| Formula | Symmetry | System | Theory | Result | experiment |
|---|---|---|---|---|---|
| Ag₂CoI₄ | I4̄2m, #121 | - | r2SCAN+U+rVV10 | maximum on-site magnetic moment 2.58 μ_B; μ_0M_s 0.00 T; energy gain of the FM state over the most stable alternative spin configuration -2 meV per magnetic atom | - |
| RbCeTe₂ | R3̄m, #166 | - | PBE | E_f -1.37 eV/atom | - |
| Pt₃O₄ | Pm3̄n, #223 | oxygen self-interstitial | r2SCAN | binding energy E_b of one inserted O atom -2.66 eV; volume occupied by a single inserted O atom 8.3 Å³; M_tot(host cell + one O atom) − M_tot(host cell) 0.00 μ_B | - |
| SrMn₄O₈ | P1̄, #2 | - | r2SCAN+U | maximum on-site magnetic moment 3.40 μ_B; μ_0M_s 1.04 T; energy gain of the FM state over the most stable alternative spin configuration 2 meV per magnetic atom | - |
| RbClO₃ | R3m, #160 | - | r2SCAN | shear modulus of elasticity 11 GPa; Young's modulus 29 GPa | - |
| CoMn₂O₄ | I4₁/a, #88 | - | r2SCAN+rVV10 | magnetic moment per atom 0.71 μB/atom | CoMn2O4 (spinel): saturation moment per atom 0.014 μB (4 K) |
| RuOsTe₄ | P2₁/c, #14 | - | r2SCAN | energy released on O₂ uptake 3.09 eV per molecule; O₂ uptake by weight in the first reaction step 12.0 % | - |
| LiIrB | Fddd, #70 | - | r2SCAN | E_f -0.57 eV/atom | - |
| Cs2Cu2SnSe4 | Cm | - | HSE06 | theoretical energy gap 0.00 eV | - |
| Li₃CrS₂ | F4̄3m, #216 | - | r2SCAN | maximum on-site magnetic moment 3.73 μ_B; μ_0M_s 0.00 T; energy gain of the FM state over the most stable alternative spin configuration -190 meV per magnetic atom | - |
| NpF₄ | I422, #97 | - | r2SCAN | theoretical lowest direct bandgap 1.57 eV | - |
| Fe2HfO4 | I41/a | - | r2SCAN | shear modulus of elasticity 59 GPa; Young's modulus 161 GPa | - |